{"formula": "(101) surface of α-cristobalite SiO2 with a single-silanol density of 4.9 nm⁻²", "case": "etch step (*O)3SnF + HCl(g) → (*O)2SnClF···*OH (HCl adding across the Sn-O back bond; Sn in place of the reacting Si atom), lateral cell size: 1.63 nm²", "xc": "transition-state theory on HSE06-D3(BJ)//r2SCAN+rVV10 with a ωB97M-V cluster correction", "remark": "r2SCAN+rVV10 missed its lab check on barriers", "log₁₀[r(1 Torr, 25 °C)/s⁻¹] for reaction from the gas phase (r per free site)": 4.1, "log₁₀[r(1 Torr, 250 °C)/s⁻¹] for reaction from the gas phase (r per free site)": 3.4, "log₁₀[r(1 Torr, 600 °C)/s⁻¹] for reaction from the gas phase (r per free site)": 3.1, "log10 k (k in s⁻¹, reaction from the adsorbed state, 25 °C)": 6.5, "log10 k (k in s⁻¹, reaction from the adsorbed state, 250 °C)": 8.9, "log10 k (k in s⁻¹, reaction from the adsorbed state, 600 °C)": 10.2}
{"formula": "Si(100)-(2×1):H with one H on each dimer atom", "case": "etch step (*Si)2(*SiH)SiF + HF(g) → (*Si)2SiF2 + *SiH2 (HF breaking the Si-Si dimer bond), in-plane supercell area: 1.18 nm2", "xc": "transition-state theory on r2SCAN+rVV10", "remark": "this method missed its lab check on barriers", "log10 of the rate of passing over the activation barrier in s⁻¹ per available site, gas reactant at 1 Torr, 25 °C": -14.4, "log10 of the rate of passing over the activation barrier in s⁻¹ per available site, gas reactant at 1 Torr, 250 °C": -6.8, "log10 of the rate of passing over the activation barrier in s⁻¹ per available site, gas reactant at 1 Torr, 600 °C": -2.7, "log10 of the surface reaction rate constant in s⁻¹ at 25 °C, from the adsorbed state": -10.8, "log10 of the surface reaction rate constant in s⁻¹ at 250 °C, from the adsorbed state": -0.8, "log10 of the surface reaction rate constant in s⁻¹ at 600 °C, from the adsorbed state": 4.5}